First-principles data

With r2SCAN, we obtain for an O atom (bonded to 2 In and 1 Ga; 1.57 Å from the defect) at interstitial H (charge -1; as a hydroxyl; nearest metals Ga at 2.3 Å, In at 2.4 Å, Ga at 2.4 Å, Ga at 2.6 Å and In at 3.0 Å) in InGaZnO4 in the amorphous phase (remark: not checked against measurements; a learned potential made the glass; metals trap two of the electrons, and in HSE06 such forms are almost never as stable as charge +1; includes a lasting rearrangement of the glass; without the cell's charged background, about 0.2 eV higher per unit of positive charge; with the core hole its sign may differ) an initial-state O 1s binding-energy shift (relative to its element's mean in the defect-free film) of 0.43 eV and an initial-state O 1s binding-energy shift (relative to the same atom without the defect) of 0.43 eV.